Calculated properties

Q: What does rev-vdW-DF2 give for the surface reaction RhCl(CO)₂(ads) → RhCl(CO)(ads) + CO(ads) on NH-covered Rh(211) (7.5 NH per nm²) (1.07 nm² surface supercell) (remark: the layer rearranges into a higher form than its reference, and a lower one may exist)?
A: The Rh-C distance in the transition state (breaking bond) is 2.65 Å, the magnitude of the transition state's imaginary frequency (rigid slab) is 52 cm-1, the net Bader charge on the adsorbate in the transition state is -0.74 e and the zero-point correction to the forward barrier is -0.02 eV.